DFT results

Compound & Space group & System & Theory & Result \\
\hline
Ca(BH4)2 & P42/m & - & the RPA on two polymorphs & random-phase approximation (RPA) correction to the energy with respect to the initial structure 0.0 meV atom⁻¹; energy above the starting polymorph (RPA) 0.0 meV atom⁻¹ \\
Mo$_2$O$_3$ & R$\bar{3}$c, No. 167 & - & HSE06 & volume per atom 11 Å3/atom \\
Mn$_3$N$_4$Ta & P$\bar{4}$3m, No. 215 & - & r²SCAN & theoretical bandgap energy 0.0 eV \\
Ni$_2$ThZr$_5$ & Amm2, No. 38 & - & PBEsol & volume per atom 20 Å3/atom \\
HNi$_3$Sc & P6$_3$/mmc, No. 194 & (0001) surface, NM calculation & r²SCAN & workfunction 4.5 eV \\
O$_6$RuScSr$_2$ & P2$_1$/c, No. 14 & - & r²SCAN & total magnetic moment per atom 0.0 μB per atom \\
ZrMoO5 & P-1 & - & r2SCAN+rVV10 & volume per atom 12 Å3/atom \\
Zr2AuIn2 & Pmm2 & - & r²SCAN & formation energy from the elements -0.5 eV/atom \\
BiSbCl8 & P21/c & (010) surface & r2SCAN+rVV10 & surface formation energy 0.1 J/m² \\
BeO$_3$Zn$_2$ & Cc, No. 9 & - & r²SCAN & volumetric mass density 5.28 g/cm3; formation energy ΔE$_{cp}$ relative to the most competing phases 49 meV atom⁻¹; cohesive energy E$_c$ 4.58 eV/atom \\
MgNi$_2$Pd$_9$Te$_2$ & Pm, No. 6 & - & r²SCAN & bulk elastic modulus 135 GPa \\
nickeline (AsNi) & - & (10$\bar{1}$2) surface, NM calculation & r²SCAN & surface formation energy 1.0 J/m² \\
BaCu3PSe5 & P1 & - & r²SCAN & formation energy from the elements -0.6 eV/atom \\
Gd3In5O12 & P-3m1 & - & r²SCAN & spin-spiral stabilization energy relative to the most stable collinear configuration 0.5 meV per magnetic atom \\
Y2VMnC3 & Cm & - & r²SCAN & volume per atom 14 Å3/atom \\
KNbSe$_2$ & Cm, No. 8 & - & r2SCAN+rVV10 & total magnetic moment per atom 0.0 μB per atom \\